Ga$_4$BiSb$_3$S$_8$ (R$\bar{3}$m) | PET-OMat-S (machine-learned potential) | elastic constant C44 30.59 GPa | highest zone-centre vibration of the computed cell 233.9 cm⁻¹ | energy of mixing from GaBiS2 and GaSbS2 in the R-3m structure 1.630 meV/atom | Poisson's ratio (Hill average) 0.326 | longitudinal speed of sound in a polycrystal 4.033 km/s | transverse speed of sound in a polycrystal 2.051 km/s
VTaNbC3 (P3m1) | PET-OMat-S (machine-learned potential) | elastic constant C44 200.9 GPa | Poisson's ratio (Hill average) 0.247
CsRb$_2$Au$_3$As$_2$ (R$\bar{3}$m) | HSE06 | elastic constant C44 9.85 GPa | Poisson's ratio (Hill average) 0.307 | longitudinal speed of sound in a polycrystal 2.091 km/s | transverse speed of sound in a polycrystal 1.103 km/s | elastic Debye temperature 115.9 K
Pd$_4$Ag$_5$ (I4/mmm) | MACE-MPA-0 (machine-learned potential) | elastic constant C44 57.16 GPa | Poisson's ratio (Hill average) 0.344 | longitudinal speed of sound in a polycrystal 3.932 km/s | transverse speed of sound in a polycrystal 1.919 km/s | elastic Debye temperature 250.9 K
Cs$_4$KAu$_5$ (P4/mmm) | PET-MAD-S 1.6+D3(BJ) (machine-learned potential) | elastic constant C44 11.35 GPa | Poisson's ratio (Hill average) 0.246 | longitudinal speed of sound in a polycrystal 1.854 km/s | transverse speed of sound in a polycrystal 1.076 km/s | elastic Debye temperature 108.7 K
Rb$_2$MgI$_4$ (I4/mmm) | HSE06 | elastic constant C44 3.35 GPa | Poisson's ratio (Hill average) 0.310 | longitudinal speed of sound in a polycrystal 2.311 km/s | transverse speed of sound in a polycrystal 1.214 km/s | elastic Debye temperature 114.1 K
Pt$_3$Ag$_2$ (R$\bar{3}$m) | PET-OMat-S (machine-learned potential) | elastic constant C44 32.62 GPa | Poisson's ratio (Hill average) 0.353 | longitudinal speed of sound in a polycrystal 3.871 km/s | transverse speed of sound in a polycrystal 1.844 km/s | elastic Debye temperature 243.9 K
HgGa2Po4 (I-42m) | PET-MAD-S 1.6 (machine-learned potential) | elastic constant C44 17.67 GPa | Poisson's ratio (Hill average) 0.308 | longitudinal speed of sound in a polycrystal 2.476 km/s | transverse speed of sound in a polycrystal 1.304 km/s | elastic Debye temperature 133.6 K
3R-WS$_2$ (R3m) | r2SCAN+D3(BJ) | elastic constant C44 16.74 GPa | Poisson's ratio (Hill average) 0.217
Ru$_5$Co$_3$Ge$_2$Si$_6$ (P4mm) | r2SCAN (remark: doubtful) | elastic constant C44 69.35 GPa | Poisson's ratio (Hill average) 0.336
In$_3$GaN$_4$ (I$\bar{4}$2m) | GFN1-xTB (tight binding) | elastic constant C44 43.51 GPa | Poisson's ratio (Hill average) 0.312 | Vickers hardness (empirical estimate) 5.312 GPa | longitudinal speed of sound in a polycrystal 4.600 km/s | transverse speed of sound in a polycrystal 2.405 km/s | elastic Debye temperature 317.6 K
In6Al2As7Sb (P3m1) | PET-OMat-S (machine-learned potential) | elastic constant C44 21.96 GPa | Poisson's ratio (Hill average) 0.283 | Vickers hardness (empirical estimate) 3.727 GPa
Ca4RhAu3 (R-3m) | MACE-MPA-0 (machine-learned potential) | elastic constant C44 20.11 GPa | Poisson's ratio (Hill average) 0.309 | longitudinal speed of sound in a polycrystal 3.210 km/s | transverse speed of sound in a polycrystal 1.687 km/s | elastic Debye temperature 197.2 K
Ca$_2$PdAl$_3$ (P6$_3$/mmc) | PET-OMAD-S (machine-learned potential) | elastic constant C44 50.24 GPa | Poisson's ratio (Hill average) 0.223 | longitudinal speed of sound in a polycrystal 5.809 km/s | transverse speed of sound in a polycrystal 3.470 km/s | elastic Debye temperature 423.5 K
CsLiCdSe$_2$ (I$\bar{4}$m2) | r2SCAN | elastic constant C44 12.49 GPa | Poisson's ratio (Hill average) 0.246 | longitudinal speed of sound in a polycrystal 3.059 km/s | transverse speed of sound in a polycrystal 1.775 km/s | elastic Debye temperature 191.3 K
Rb2KNb3O9 (P3m1) | N12 | elastic constant C44 26.67 GPa | Poisson's ratio (Hill average) 0.358 | longitudinal speed of sound in a polycrystal 5.153 km/s | transverse speed of sound in a polycrystal 2.424 km/s | elastic Debye temperature 343.4 K
Cs$_2$SrMgBr$_6$ (Fm$\bar{3}$m) | PBEsol | elastic constant C44 7.83 GPa | Poisson's ratio (Hill average) 0.294
YNpSb$_2$ (P4/mmm) | PET-OMat-S (machine-learned potential) | elastic constant C44 15.80 GPa | Poisson's ratio (Hill average) 0.280
Co$_{11}$Cu$_3$ (P$\bar{6}$m2) | EAM (force field) | elastic constant C44 57.98 GPa | Poisson's ratio (Hill average) 0.329
Pt$_7$Ni$_2$ (P$\bar{3}$1m) | PET-OMat-S (machine-learned potential) | elastic constant C44 58.18 GPa | Poisson's ratio (Hill average) 0.367 | longitudinal speed of sound in a polycrystal 4.099 km/s | transverse speed of sound in a polycrystal 1.877 km/s | elastic Debye temperature 257.1 K
Ga$_5$PAs$_2$Sb$_2$ (I$\bar{4}$m2) | SevenNet-0 (machine-learned potential) | elastic constant C44 21.69 GPa | Poisson's ratio (Hill average) 0.328 | Vickers hardness (empirical estimate) 2.917 GPa | longitudinal speed of sound in a polycrystal 3.861 km/s | transverse speed of sound in a polycrystal 1.952 km/s | elastic Debye temperature 221.9 K
Al$_4$HfZr$_2$C$_6$ (R$\bar{3}$m) | PET-OMAD-S (machine-learned potential) | elastic constant C44 130.3 GPa | Poisson's ratio (Hill average) 0.226 | longitudinal speed of sound in a polycrystal 7.937 km/s | transverse speed of sound in a polycrystal 4.722 km/s | elastic Debye temperature 680.9 K
Sc5RhPd4 (P4/mmm) | SevenNet-0 (machine-learned potential) | elastic constant C44 21.03 GPa | Poisson's ratio (Hill average) 0.459
Y$_5$AgIn$_4$ (P4/mmm) | PET-MAD-S 1.6 (machine-learned potential) | elastic constant C44 40.20 GPa | Poisson's ratio (Hill average) 0.289 | longitudinal speed of sound in a polycrystal 3.866 km/s | transverse speed of sound in a polycrystal 2.107 km/s | elastic Debye temperature 235.8 K